{"formula": "Zn5Cd3Te8", "sg": "P1", "xc": "r2SCAN", "remark": "doubtful: it includes the strain energy of another functional's geometry", "alloy formation enthalpy from the I4/m parent compounds ZnTe and CdTe [meV per atom]": 10.67}